Simulation summary

## low-density a-InGaZnO₄ model with ρ = 5.24 g·cm⁻³, In atom (bonded to 5 O; 3.51 Å from the defect) at interstitial H (charge -1; as H on metal; nearest metals Zn at 1.6 Å, Zn at 1.7 Å, Ga at 2.7 Å, Zn at 3.1 Å and In at 3.1 Å)
DFT (r2SCAN) results
remark: not checked against measurements; a learned potential made the glass; usually not the lowest form at this charge; without the cell's charged background, about 0.2 eV higher per unit of positive charge; with the core hole its sign may differ
initial-state In 1s binding energy relative to the average for indium in the defect-free film: -0.09 eV
initial-state In 1s core-level shift (CLS) from the same atom's binding energy in the pristine structure: -0.05 eV